Simulation summary

K<sub>2</sub>Na<sub>2</sub>PdPtAs<sub>4</sub> (space group C2/m, no. 12); WC (remark: doubtful: it includes the strain energy of another functional's geometry); alloy formation enthalpy from the Cmcm parent compounds KNaPdAs<sub>2</sub> and KNaPtAs<sub>2</sub> -2.491 meV per atom